Computed values

## the gas-phase ion-pair formation e⁻ + SiOI → SiO⁺ + I⁻ + e⁻
PBE0-D3(BJ)//ωB97X-D3(BJ) results
remark: not checked against measurements
thermochemical reaction threshold ΔE(0 K): 9.25 eV

## gas-phase dissociative ionization e⁻ + B(allyl)Cl2 → BCl2 + allyl⁺ + 2 e⁻
ωB97M-V//ωB97X-D3(BJ) results
remark: not checked against measurements
thermochemical reaction threshold ΔE(0 K): 11.90 eV

## the gas-phase dissociative electron attachment e⁻ + CuMe2 → CuMe⁻ + CH3
ωB97M-V//ωB97X-D3(BJ) results
remark: not checked against measurements; the double hybrid and the other functionals disagree
thermochemical reaction threshold ΔE(0 K): 0.89 eV

## electron-attachment-induced fragmentation of vapor-phase GeClI₂ into GeI₂⁻ and neutral Cl
B2GP-PLYP-D3(BJ)//ωB97X-D3(BJ) results
remark: not checked against measurements
thermochemical reaction threshold ΔE(0 K): 0.36 eV

## the gas-phase dissociative ionization e⁻ + IrCp(CO)(N2) → IrCp(CO)⁺ + N2 + 2 e⁻
B2GP-PLYP-D3(BJ)//ωB97X-D3(BJ) results
remark: not checked against measurements
thermochemical reaction threshold ΔE(0 K): 8.54 eV

## gas-phase dissociative ionization e⁻ + Ru(dmpd) → Ru⁺ + dmpd + 2 e⁻, dmpd: 2,4-dimethylpentadienyl
ωB97M-V//ωB97X-D3(BJ) results
remark: not checked against measurements; unsure, as CCSD(T) disagrees; an atom's spin-orbit lowering may be too small
thermochemical reaction threshold ΔE(0 K): 9.92 eV

## gas-phase electron-impact dissociative ionization e + SbBr₂(NH₂) → SbBr(NH₂)⁺ + Br + 2e
r²SCAN-D4//ωB97X-D3(BJ) results
remark: not checked against measurements
thermochemical reaction threshold ΔE(0 K): 10.18 eV

## electron-impact cracking of MoO₂(OH) gas to MoO₂⁺ + OH + 2e⁻
B2GP-PLYP-D3(BJ)//ωB97X-D3(BJ) results
remark: not checked against measurements; spin-contaminated
thermochemical reaction threshold ΔE(0 K): 13.51 eV

## gas-phase electron-impact dissociative ionization e + GeH₂ → GeH⁺ + H + 2e
CCSD(T)//ωB97X-D3(BJ) results
remark: not checked against measurements
thermochemical reaction threshold ΔE(0 K): 10.69 eV

## process POBr(g) + e⁻ → PO(g) + Br⁺(g) + 2e⁻
B2GP-PLYP-D3(BJ)//ωB97X-D3(BJ) results
remark: not checked against measurements
thermochemical reaction threshold ΔE(0 K): 14.69 eV

## process ZrCl₄(PH₃)(g) + e⁻ → ZrCl₃(PH₃)(g) + Cl⁺(g) + 2e⁻
B2GP-PLYP-D3(BJ)//ωB97X-D3(BJ) results
remark: not checked against measurements
thermochemical reaction threshold ΔE(0 K): 17.66 eV

## the gas-phase dissociative ionization e⁻ + IrOBr4 → IrOBr3⁺ + Br + 2 e⁻
B2GP-PLYP-D3(BJ)//ωB97X-D3(BJ) results
remark: not checked against measurements; spin-contaminated
thermochemical reaction threshold ΔE(0 K): 10.43 eV

## the gas-phase dissociative electron attachment e⁻ + BF3(NHMe2) → BF2(NHMe2)⁻ (as loosely held pieces) + F
B2GP-PLYP-D3(BJ)//ωB97X-D3(BJ) results
remark: not checked against measurements
thermochemical reaction threshold ΔE(0 K): 6.97 eV

## gas-phase dissociative electron attachment e⁻ + ZnCl(iPr-amd) → Zn(iPr-amd) + Cl⁻, iPr-amd: N,N'-diisopropylacetamidinato
B2GP-PLYP-D3(BJ)//ωB97X-D3(BJ) results
remark: not checked against measurements
thermochemical reaction threshold ΔE(0 K): 1.15 eV

## I⁻ production by DEA to gas-phase NiHI with NiH as the neutral fragment
PBE0-D3(BJ)//ωB97X-D3(BJ) results
remark: not checked against measurements
thermochemical reaction threshold ΔE(0 K): -0.63 eV

## electron-induced fragmentation of a free Ir(PH₃) molecule into a singly charged iridium cation, neutral PH₃ and 2 outgoing electrons
r²SCAN-D4//ωB97X-D3(BJ) results
remark: not checked against measurements; a ground state's spin is unsure
thermochemical reaction threshold ΔE(0 K): 11.12 eV

## gas-phase dissociative electron attachment e⁻ + Ga(OiPr) → Ga + OiPr⁻
r²SCAN-D4//ωB97X-D3(BJ) results
remark: not checked against measurements
thermochemical reaction threshold ΔE(0 K): 2.35 eV

## dissociative electron attachment to gas-phase Al(SH)₃ forming SH⁻ and Al(SH)₂
PBE0-D3(BJ)//ωB97X-D3(BJ) results
remark: not checked against measurements
thermochemical reaction threshold ΔE(0 K): 1.65 eV

## process AlHFCl(g) + e⁻ → AlHCl(g) + F⁺(g) + 2e⁻
r²SCAN-D4//ωB97X-D3(BJ) results
remark: not checked against measurements
thermochemical reaction threshold ΔE(0 K): 24.10 eV

## electron-attachment-induced fragmentation of vapor-phase SO₂Cl₂ into SO₂Cl⁻ and neutral Cl
PBE0-D3(BJ)//ωB97X-D3(BJ) results
remark: not checked against measurements
thermochemical reaction threshold ΔE(0 K): -1.42 eV

## the gas-phase dissociative electron attachment e⁻ + PCl2(NEt2) → PCl2⁻ + NEt2
r²SCAN-D4//ωB97X-D3(BJ) results
remark: not checked against measurements
thermochemical reaction threshold ΔE(0 K): 1.34 eV

## electron-attachment-induced PF₃ loss from gas-phase Rh(PF₃)₃ giving Rh(PF₃)₂⁻
ωB97M-V//ωB97X-D3(BJ) results
remark: not checked against measurements
thermochemical reaction threshold ΔE(0 K): -1.14 eV

## electron-attachment-induced PH₃ loss from gas-phase AuCl(PH₃) giving AuCl⁻
PBE0-D3(BJ)//ωB97X-D3(BJ) results
remark: not checked against measurements
thermochemical reaction threshold ΔE(0 K): 0.33 eV

## H⁻ + MoHCl₂⁺ ion-pair channel of gas-phase MoH₂Cl₂ under electron impact
CCSD(T)//ωB97X-D3(BJ) results
remark: not checked against measurements
thermochemical reaction threshold ΔE(0 K): 10.50 eV